DFT results

According to DFT (PBEsol), MgZn3Se2Te2 in P3m1 (+2.4% biaxial strain in the (0001) plane) has an average volume per atom of 27.0 Å³ per atom.